Simulation summary

1. LuTe3 (space group P-1): r²SCAN+D4 volume 34.1 Å³ per atom
2. LiCu6O8 (space group P-1): r2SCAN (remark: the magnetic order is undecided) net moment 0.06 μB per atom
3. DyRuB2 (space group Pnma): PBEsol density 9.78 g/cm³, energy above competing phases -29 meV/atom, states at Fermi level 0.65 per eV per atom
4. Ti4(CN2)N4 (space group Immm), (100) face: r2SCAN work function 3.79 eV
5. MnTi2O6 (space group Pbcn): r²SCAN+U density 4.61 g/cm³, energy above competing phases 22 meV/atom
6. K3B6O10Br (space group R3m), (10-11) face: r2SCAN (remark: may be polar) surface energy 0.59 J/m²
7. ZnAl6SiP8 (space group P3m1): r2SCAN net moment 0.00 μB per atom
8. lead sulfide (PbS) (space group Pnma), (111) face: r²SCAN+rVV10 (remark: perhaps lowered by a distortion) surface energy 0.35 J/m²